Calculated properties

r2SCAN+rVV10 run on InGeS3 (C2/m) finished: second-order elastic constant C44 = 21.0 GPa, second-order elastic constant C55 = 18.1 GPa, second-order elastic constant C66 = 18.4 GPa, second-order elastic constant C15 = 14.1 GPa, second-order elastic constant C25 = 7.3 GPa, second-order elastic constant C35 = -2.2 GPa
r²SCAN run on trigonal ScZr3Zn8 (P3m1) finished: second-order elastic constant C11 = 196 GPa, second-order elastic constant C12 = 64.7 GPa, second-order elastic constant C13 = 60.2 GPa, second-order elastic constant C33 = 195 GPa, second-order elastic constant C44 = 65.9 GPa, second-order elastic constant C14 = 1.8 GPa
r²SCAN run on orthorhombic Ca3Co8B6 (Fmmm) finished: second-order elastic constant C44 = 120 GPa, second-order elastic constant C55 = 124 GPa, second-order elastic constant C66 = 102 GPa
r2SCAN+rVV10 run on Sr2GeS4 (Ama2) finished: second-order elastic constant C44 = 21.0 GPa, second-order elastic constant C55 = 19.7 GPa, second-order elastic constant C66 = 22.0 GPa